First-principles data

Q: What does PBEsol, harmonic give for potassium gold telluride (KAuTe2) in P4/mbm, tetragonal (element: K)?
A: The one-dimensional root mean square displacement of potassium atoms at 298 K (PBEsol) is 0.184 angstrom.